First-principles data

At the r2SCAN level, the (101) surface of Mn2Al13 (P-1) shows an electron work function of 4.2 eV.

At the r2SCAN level, the (111) surface of Mn5Co3 (Cmmm) shows an electron work function of 3.9 eV.

According to r2SCAN, the (111) face of Ta-Mo-Be compound Ta2MoBe2 (#127) has an electron work function of 4.4 eV.

At the r2SCAN level, the (201) surface of V2Ga5 (P4/mbm) shows an electron work function of 4.3 eV.

At the r2SCAN level, the (110) surface of RuAl2 (I4/mmm) shows an electron work function of 4.4 eV.

According to r2SCAN, the (110) surface of Zr2IrZn (Fm-3m) has an electron work function of 3.9 eV.

At the r2SCAN level, La4TeS3(10-16) surface (#194) shows an electron work function of 2.8 eV.

According to r2SCAN+rVV10, the (0001) face of cobalt thorium chloride (CoThCl) (#166) has an electron work function of 4.6 eV.

According to r2SCAN, the (02-21) face of cobalt gallium germanide (Co2Ga2Ge) (#164) (no spin) has an electron work function of 4.6 eV.

According to r2SCAN, the (110) surface of ScAu2 (I4/mmm) has an electron work function of 4.2 eV.

At the r2SCAN+rVV10 level, the (11-20) face of Li-Ag-Sn compound Li3Ag3Sn (#160) shows an electron work function of 4.0 eV.

According to r2SCAN, the (10-10) face of manganese tin germanide (Mn10Sn3Ge3) (#189) has an electron work function of 4.5 eV.

At the r2SCAN level, the (10-1) face of hafnium cobalt phosphide (Hf2CoP) (#11) (no spin) shows an electron work function of 3.3 eV.

According to r2SCAN, the (112) surface of YPtZn (Pnma) has an electron work function of 3.7 eV.

According to r2SCAN, the (110) face of zirconium aluminum silicide (Zr2AlSi2) (#127) has an electron work function of 3.9 eV.

According to r2SCAN, the (010) face of tantalum vanadium carbide (TaV5C3) (#12) has an electron work function of 3.5 eV.

According to r2SCAN, the (110) surface of Ti6PtSb (Pm-3) has an electron work function of 3.3 eV.

At the r2SCAN level, the (100) face of copper molybdenum selenide (Cu2Mo3Se4) (#2) shows an electron work function of 5.1 eV.

According to r2SCAN, the (112) surface of η-Mn3N2 (I4/mmm) has an electron work function of 3.9 eV.

According to r2SCAN, the (103) face of barium platinum tin antimonide (BaPt2SnSb) (#11) has an electron work function of 3.6 eV.

According to r2SCAN, the (013) surface of NbCoSi (Pnma) (no spin) has an electron work function of 4.4 eV.

At the r2SCAN level, the (02-21) face of Mg-Hf-Ni compound MgHf2Ni9 (#166) shows an electron work function of 4.3 eV.

Experiment gives Mo2N (phase not stated) a work function of 5.33 eV. At the r2SCAN level, β-Mo2N(101) surface shows an electron work function of 3.9 eV.

According to r2SCAN, the (111) face of copper nickel oxide (CuNi2O4) (#227) has an electron work function of 4.5 eV.